Simulation summary

compound, space group, system, functional, remark, result
B1 Ga1 S4 Sr1, P4/nbm, -, GGA-PBEsol, -, mean electron mass 0.48 m_e
Ba1 Ga2 La1 Pd2, P-3m1, -, r²SCAN, doubtful, Drude plasma energy (along c) 3.237 eV
Hf3 Nb1 Ru2, I-4m2, -, MACE-MPA-0 (machine-learned potential), -, energy of formation -0.40 eV/atom
In1 N3 Sc2, I-4m2, -, PET-OMat-S (machine-learned potential), without LO-TO splitting, top optical phonon 604 cm-1
Si4 Ta1 Ti3, Pm, -, SevenNet-l3i5 (machine-learned potential), -, shear modulus (Hill average) 83.80 GPa; Young's modulus (Hill average) 214.3 GPa; Poisson's ratio (Hill average) 0.279; longitudinal speed of sound in a polycrystal 6.719 km/s; transverse speed of sound in a polycrystal 3.723 km/s; elastic Debye temperature 500.7 K
Ag1 H6 Ir1 K1 Na1, F-43m, -, GGA-PBEsol, -, highest zone-centre vibration of the computed cell 2185 cm⁻¹
MgGa2Se4, I-4, -, rev-vdW-DF2, doubtful: it includes the strain energy of another functional's geometry, energy of formation -0.78 eV/atom
Cd2 Hg1 Mg2 Te5, Imm2, +0.8% biaxial strain in the (100) plane, r²SCAN, -, volume 35.0 Å³/atom
Au1 K5 O2 Te1, P4/mmm, -, mBJ, -, mean electron mass 1.13 m_e
Al2S2Te, I41md, -, GGA-PBEsol, without LO-TO splitting, top optical phonon 474 cm-1
Si6 Ti2 V1, C222, -, HSE, -, calculated band gap 0.00 eV
Ca1 Sc1 Se2, P4/mmm, -, revTPSS, -, energy of formation -1.85 eV/atom
Zn2SnSiAs4, I-4, -, r2SCAN+D3(BJ), -, volume 23.0 Å³/atom
Mg6Ga3SiGe2, C2, -, PET-OMat-S (machine-learned potential), -, energy of formation -0.13 eV/atom
LuGeS, P4/nmm, -, r²SCAN, -, resistivity from phonons at 300 K (in the basal plane) 14.25 μΩ cm; resistivity from phonons at 300 K (along c) 258.3 μΩ cm; electron-phonon coupling constant λ 0.569; electrons' mean free path at 300 K 7.720 nm
Ni1 O3 Pb1, R-3, -, GGA-PBEsol, without LO-TO splitting, top optical phonon 660 cm-1